Computed values

## surface reaction CCH₂CH₂CCCHCHC_ads → CCH₂CH₂C_ads + CCHCHC_ads on Ir(111) with an O precoverage of 5.8 × 10¹⁴ atoms/cm², cell cross-section 1.03 nm^2
rev-vdW-DF2 results
remark: the barrier may be too high, as the path starts above the reactants' lowest state; the layer rearranges into a higher form than its reference, and a lower one may exist
C···C distance in the TS, breaking bond: 1.94 Å
transition-state imaginary-mode wavenumber with immobile slab atoms, sign dropped: 531 1/cm
q_ads(TS), net Bader charge: -0.80 e
zero-point energy contribution to the forward activation barrier: -0.11 eV

## surface decomposition of SiHBr* to SiH* + Br* on the Si termination of Mo₃Si(110)
optB88-vdW//rev-vdW-DF2 results
remark: the same calculation in rev-vdW-DF2 missed its lab check
reaction barrier measured from the adsorbed reactant: 0.19 eV

## the reaction Rh(chd)* + O* → Rh* + cyclo[CH(O)CH2CH2CHCHCH]* on Rh(111), chd: 1,3-cyclohexadiene
r2SCAN+rVV10//rev-vdW-DF2 results
remark: the same calculation in rev-vdW-DF2 missed its lab check; the saddle is only one stage's, and another may be higher; DFT didn't follow the whole path; the slab's lower magnetic state isn't used
energy barrier measured from the isolated adsorbed reactants: 1.75 eV

## 4H-carborundum, Zn-for-Si substitution, Wyckoff 2b site with 4 C neighbours, mean distance 1.89 Å, under the most favourable growth conditions, Δμ_Zn = 0 eV and Δμ_Si = -0.59 eV relative to the elemental phases
r2SCAN with HSE06 band edges results
remark: the defect may not keep this charge in a larger cell; not checked against measurements
formation energy E_f of the defect with charge +1 for a Fermi level at the top of the valence band: 4.01 eV

## amorphous oxide with a metal composition of In:Ga:Zn = 1:2:1, Zn atom (neighbours O at 1.92, 1.95, 2.11 and 2.34 Å; H at 1.78 Å; nearest metal In at 3.22 Å; 1.78 Å from the defect) at interstitial H (charge 0; as H on metal; nearest metals Zn at 1.8 Å, Ga at 2.5 Å, Ga at 2.9 Å, Ga at 3.0 Å and Ga at 3.1 Å)
r2SCAN meta-GGA results
remark: a learned potential made the glass; the isotropic part lacks core polarization; this form is never the stable one in HSE06
contact hyperfine coupling to the Zn-67 nucleus: -22.2 MHz
principal value of A(⁶⁷Zn) with the smallest magnitude: -3.7 MHz
zinc-67 principal hyperfine parameter A of intermediate magnitude: -30.6 MHz
⁶⁷Zn hyperfine coupling A_zz (largest-magnitude principal value): -32.5 MHz

## Pca2₁ ZrO₂ with 12.5% Ta on cation sites and 6.25% N on anion sites, zero pressure, one Zr₂₈Ta₄O₆₀N₄ SQS
r2SCAN meta-GGA results
remark: not checked against measurements
a lattice parameter: 5.273 Å
b: 5.049 Å
c: 5.085 Å

## gas-phase oxidative addition NbCp(CO)3 + NH3 → NbH(NH2)Cp(CO)3
r2SCAN-D4//ωB97X-D3(BJ) results
remark: the same calculation in ωB97M-V missed its lab check on activation energies
298 K activation enthalpy for the singlet channel measured from the separated-reactant asymptote: 15.5 kJ/mol

## zinc blende aluminium phosphide, Ge-for-P substitution
r2SCAN with HSE06 band edges results
remark: this method missed its lab check on levels
zero-phonon line for electron capture in charge state 0: 1.31 eV
reorganisation energy λ for electron capture by a centre of charge 0: 0.32 eV
average phonon energy ⟨ħω⟩ for electron trapping at a defect of charge 0: 44 meV
HR factor S, lower limit (e⁻ capture, charge state 0): 7.2
classical electron capture barrier for charge state 0: 0.78 eV
PL FWHM (300 K, electron capture, initial charge 0): 0.33 eV

## C (carbon) (Fd3̄m), B–As defect pair (B(C)–As(C)), ground-state configuration in each charge state
DD-r2SCAN results
lowest principal elastic dipole moment at charge 0 (positive sign: defect expands the lattice): 36.0 eV
second-largest principal component of the elastic dipole tensor for charge state 0 (positive if the defect expands the lattice): 36.3 eV
maximum eigenvalue of the elastic dipole tensor P_ij for q = 0 (positive = expansive): 36.3 eV

## V_O in TiN(111)/a-HfO₂/TiN(111) with 5.2×10¹⁴ cm⁻² extra O, site in the amorphous HfO₂ film with 4 Hf bonds, 5.5 Å from the electrode's outermost plane at interface 1, 8.6×10¹³ cm⁻²
r2SCAN meta-GGA results
remark: one site in one model; includes a wider rearrangement of the stack; not checked against measurements
defect formation energy at the electrode Fermi level, referenced to O₂ molecules: 5.44 eV
energy to transfer this site's O into an inner interstitial site of the electrode (negative if energetically favourable): 6.53 eV
scavenging energy for moving this site's O into an existing N vacancy in the electrode (negative = favourable): 0.55 eV
interface segregation energy of O from this site, nearer interface (negative if favourable): -0.31 eV

## CH₃C(CH₂)CH₃(ads) on Al₃Ti(110) with Al termination
r2SCAN+rVV10//rev-vdW-DF2 results
remark: the same calculation in rev-vdW-DF2 missed its lab check
surface binding energy of the adsorbate, E_b (negative if bound): -0.56 eV
E_f (vs. CH₄(g), H₂(g)): 3.14 eV

## amorphous oxide with a metal composition of In:Ga:Zn = 1:3:2, Ga atom (bonded to 4 O at 1.82 to 1.88 Å), non-defective cell, melt-quench realization 1
HSE06 on r2SCAN geometries results
remark: such values missed their lab check; a learned potential made the glass; the sign means little, as η is near 1
⁷¹Ga quadrupolar coupling constant C_Q: -15.4 MHz

## two-atom system of uncharged V and In in free space, lowest electronic state found, interaction energy divided by the bare nuclear Coulomb repulsion
scalar-relativistic r2SCAN results
remark: not checked against measurements; r2SCAN's free V atom has a configuration that isn't the lowest in CCSD(T)
Coulomb screening factor for atoms 1.6 Å apart: 0.00130
Coulomb screening factor for atoms 1.8 Å apart: 0.000573
Coulomb screening factor for atoms 2 Å apart: 0.000161
Coulomb screening factor for atoms 2.2 Å apart: -6.77e-05
Coulomb screening factor for atoms 2.4 Å apart: -0.000185

## the aqueous cleavage of the Si-Ge bond of Si(GeH3)2F-GeH3 (a cluster model of SiGe) by water, 3 further explicit waters, in pure water, associative path
ωB97M-V/SMD//B3LYP-D4 results
remark: this method missed its lab check; the change with temperature is unreliable; ωB97M-V's barriers for Ge and SiGe are far above those from measured etch rates
Gibbs free energy barrier at 80 °C (largest rise from the reactants or any preceding minimum): 90.6 kJ/mol
log10(k_Eyring/s⁻¹) per bond at 80 °C in pure water: -0.5
Gibbs free energy barrier at 160 °C (largest rise from the reactants or any preceding minimum): 104.1 kJ/mol
log10(k_Eyring/s⁻¹) per bond at 160 °C in pure water: 0.4

## near-interfacial V_Si center in a SiO₂-on-Si(110) stack, 6.7 Å from interface 1 into the Si, bonded to 4 Si atoms
HSE06 hybrid DFT results
remark: one site in one model; a nearby site is lower; a lower state of another sort isn't counted; this method missed its lab check
thermodynamic charge-state transition energy (-1/-2) from the top of the silicon valence band: 0.92 eV
E_C − E_t (-1/-2, Si): 0.20 eV
(-1/-2) charge transition level above the a-SiO₂ VBM: 4.47 eV
separation between the amorphous SiO₂ conduction-band edge and the -1/-2 trap level, E_C − E_t: 3.00 eV

## dissociative attachment of a free electron to RuF₆ (gas phase, products RuF₅⁻ and F)
r2SCAN-D4//ωB97X-D3(BJ) results
remark: not checked against measurements; a ground state's spin is unsure
thermochemical threshold E_th(0 K): -1.83 eV